Simulation summary

Task: estimate the PBE0-D3(BJ) on r2SCAN+rVV10 geometries result for the reaction Se-Se + HBr → Se-Br + H-Se of one molecule with one Se-Se bond in amorphous GeSe2 (at one 2.36 Å bond picked as typical, with the attacked Se bonded to 1 Ge and 1 Se, and the leaving Se to 1 Se and 1 Ge at an angle of 101° to the bond) (remark: barely checked against measurements; a learned potential made the glass; other bonds change too; probably about 0.2 eV too low, to judge by coupled cluster on molecules).
Answer: E(TS) − E(free molecule) − E(empty glass) 1.15 eV and activation energy Ea from the lowest-energy pre-reaction state at the bond 1.44 eV

Task: estimate the PBEsol ΔSCF on HSE06+D3(BJ) geometries result for an O atom (bonded to 3 Hf at 2.03 to 2.18 Å; 2.7 Å from the defect's centre; 6.3 Å into the amorphous HfO2 from the other interface) at interstitial H (charge -1; 6.6 Å into the amorphous HfO2 from the interface) in a stack of a-HfO2 on monolayer WSe2 (remark: atoms' shifts narrowly missed their lab check; one small model of the interface; includes a wider rearrangement of the stack).
Answer: change in the same atom's O 1s binding energy on introducing the defect -0.09 eV, initial-state contribution to the O 1s core-level shift relative to the same atom without the defect -0.07 eV and final-state contribution to the O 1s core-level shift relative to the same atom without the defect -0.02 eV

Task: estimate the r²SCAN result for t-phase ZrO2 (P42/nmc) with 6.25% In (cation-site basis) and 1.56% compensating O vacancies (O-site basis) (polar-phase (111) in-plane lattice, ε∥ = +2%, this phase in its lowest-energy epitaxial orientation, single quasirandom Zr30In2O63 supercell) (remark: the same calculation in r2SCAN+rVV10 missed its lab check; the tetragonal cell is distorted, and is tetragonal only on average).
Answer: relative energy (polar Pca2_1 film = 0) 2.6 meV per formula unit

Task: estimate the r2SCAN+rVV10 result for one Sr atom on suspended single-layer 1H-WS2 with two adjacent S2 double vacancies, each an empty column (at the saddle point for penetration through the sheet).
Answer: distance from the sheet's mid-plane 0.00 Å, net atomic charge of Sr from Bader analysis 1.31 e, atomic moment of strontium by Hirshfeld analysis 0.12 μ_B, net magnetic moment (spin) 0.0 μ_B, r_min(Sr–W) 2.75 Å and r_min(Sr–S) 3.05 Å

Q: What does r2SCAN+rVV10 give for ZB ZnO containing scandium dopants on 8.33% of cation sites and compensating cation vacancies at a site fraction of 4.17% (0 GPa, Zn42Sc4O48 quasirandom supercell, single configuration) (remark: not checked against measurements)?
A: The energy difference from the wurtzite phase, E − E_wurtzite is 12.5 meV per formula unit.

Task: estimate the r2SCAN+rVV10 on rescaled rev-vdW-DF2 geometries result for Mg_Co in CoSi2(110) (Co/Si-terminated, site depth 1.9 Å) (off-site relaxation of Mg) (remark: the same calculation in rev-vdW-DF2 missed its lab check on pure metals; a host atom moved far off its site; metastable, as the impurity lies over 1 eV lower away from the site).
Answer: substitution energy of Mg for Co relative to solid Mg and ferromagnetic bulk Co 2.02 eV and energy of segregation from the corresponding site 3.8 Å deep to this site (negative if favorable) -1.22 eV

Task: estimate the ωB97M-V/SMD//B3LYP-D4 result for the fourth transition state in the aqueous cleavage of the Si-Ge bond of SiH3-GeH3 (a cluster model of SiGe) by F⁻ with NH4⁺ (3 further explicit waters, etchant at 1 mol/L, its parts already together, associative path; at this point: H transfer).
Answer: net atomic charge of the silicon centre from intrinsic atomic orbitals 1.03 e and net atomic charge of the leaving Ge from IAO population analysis -0.15 e

Q: What does r2SCAN with semicore states give for an O atom (bonded to 2 In, 1 Ga and 1 Zn at 1.91 to 2.24 Å) in amorphous mixed oxide of indium, gallium and zinc in the atomic proportions 3:2:1 (pristine structure from quench run 4) (remark: such values missed their lab check; a learned potential made the glass)?
A: The ¹⁷O C_Q is 3.27 MHz.

Task: estimate the PBEsol on HSE06 geometries result for N on O's site next to N on O's site in HfO2 in Pca21 (charge +3, spin 1/2, on the O site with 3 Hf at a mean 2.10 Å and the O site with 4 Hf at a mean 2.18 Å, about C1 symmetry, nucleus: O with 4 Hf at 2.14 to 2.28 Å, 4.39 Å from the atom with the most spin) (remark: the electron may be partly the host's own).
Answer: isotropic ¹⁷O HFCC -3.03 MHz, A_dip(¹⁷O) (A∥ = A_iso + 2A_dip) -1.57 MHz and spin-up minus spin-down electron count in the atom's Voronoi cell 0.010 electrons

Task: estimate the harmonic transition-state theory on r2SCAN+rVV10//rev-vdW-DF2 result for the reaction Ru(cyclo[C(CH(CH3)2)CHCHC(CH2)CHCH])* → Ru* + cyclo[C(CH(CH3)2)CHCHC(CH2)CHCH]* on Ru(0001) (remark: the same calculation in rev-vdW-DF2 missed its lab check on barriers; an adsorbate's ring lies on the surface, and has nearly left its metal).
Answer: 200 °C forward rate constant, log10(k/s⁻¹) 8.9, 300 °C forward rate constant, log10(k/s⁻¹) 9.6 and 400 °C forward rate constant, log10(k/s⁻¹) 10.0

Q: What does HSE06 give for a Pt dopant on an Al site in ordered Ga0.75Al0.25P in P-43m (chemically ordered alloy) (remark: a lower state may be missing; a charge may not be stable)?
A: The luminescence band width at room temperature for capture of an electron by the defect with charge 0 is 0.26 eV.

Task: estimate the ωB97M-V/SMD//B3LYP-D4 result for Al–O bond cleavage in AlF2(H2O)-OAl(OH)2(H2O) (a cluster model of Al2O3) by HF in aqueous solution (with 3 extra explicit water molecules and 1 M etchant, route where the new group first attaches to the metal) (remark: this method missed its lab check; the metal has fewer neighbors than in many solids, so may react far more easily than its film; the metal may hold too few waters; ωB97M-V's barriers on metals are below measured ones; forms with a further bridge, which can be much lower, were left out).
Answer: activation free energy at 25 °C (largest rise from the reactants or any earlier minimum) 38.3 kJ/mol and log10 k (Eyring, per bond, k in s⁻¹, 25 °C, 1 M etchant) 6.1

Q: What does r2SCAN+rVV10 with HSE06 band edges give for a Cu dopant on a Sb site in orthorhombic antimony triselenide in Pnma (4c site, 5-fold coordinated by selenium, average site–Se distance 2.84 Å) (remark: a charge may not be stable; less sure for a partly filled d or f shell; this method missed its lab check)?
A: The trap level Et − Ev (2-/1-) is 0.52 eV and the trap depth Ec − Et (2-/1-) is 0.89 eV.

Task: estimate the rev-vdW-DF2//r2SCAN+rVV10 result for the reaction O-H* + MgCp2 → O-Mg(C5H5)* + CpH (first ligand exchange) on hydroxylated β-Ga2O3(010), with 5.8 terminal OH and 5.8 bridging OH per nm² (1.37 nm² cell) (remark: r2SCAN+rVV10 missed its lab check on barriers; a higher saddle may lie on the way; the path ends above the lowest product, and the step's own rise may be far lower).
Answer: ΔE‡_overall, largest rise from any state to a subsequent one, desorption step included 0.59 eV

Q: What does r2SCAN with HSE06 band edges + a hydrogenic model with r2SCAN's band mass give for a Bi dopant on a Ba site in tetragonal BTO (best-case growth conditions for incorporation, μ_Bi = 0 eV and μ_Ba = -4.69 eV with the elemental standard states as zero) (remark: the perfect host is probably unstable at 0 K; not checked against measurements)?
A: The formation energy (charge 0, Fermi level at VBM) is 0.81 eV.

Task: estimate the r2SCAN+rVV10//rev-vdW-DF2 result for NH3* dissociating to NH2* + H* on Rh(111) at 2.5 Me-amd/nm² (1.57 nm² cell, Me-amd: N,N'-dimethylacetamidinate) (remark: the same calculation in rev-vdW-DF2 missed its lab check on clean surfaces' barriers; the slab's lower magnetic state isn't used).
Answer: activation barrier relative to the adsorbed reactant 1.31 eV, activation barrier for the back reaction starting from separately adsorbed products 1.39 eV and transition-state level on the energy profile, with the gas-phase reactant as zero 0.33 eV